Simulation summary

silicon, interstitial manganese, charge +2, spin 5/2, about Td symmetry, nucleus: Mn with 10 Si at 2.48 to 2.77 Å, part of the defect and with the most spin | r2SCAN on HSE06 geometries | spin density integrated over the atom's Voronoi cell: 3.866 electrons
4H-silicon carbide, hydrogen-nitrogen pair (H_i–N_C), 4H polytype, charge +1, spin 1/2, on the quasi-cubic site of C, about Cs symmetry, nucleus: C with 4 Si at 1.89 to 1.90 Å and 1 H at 2.06 Å, 2.06 Å from the atom with the most spin, mean of 2 alike | r2SCAN on HSE06 geometries (remark: this charge is never the stable one) | spin density integrated over the atom's Voronoi cell: 0.059 electrons